DFT results

We ran r2SCAN on one boron atom introduced into the amorphous Al60Ti40 structure (in one cell, at the highest saddle of the easiest endless path, with nearby atoms Al 2.13, Al 2.18, Ti 2.23, Ti 2.46, Ti 2.55, Ti 2.58 Å away) (remark: a learned potential made the glass) and found that its imaginary wavenumber of B with the host held fixed, lowest of its three modes is 181 cm-1, its B local vibrational mode (LVM) frequency (middle of three, fixed host) is 417 cm-1 and its highest of the three B vibrational frequencies with host atoms fixed is 569 cm-1.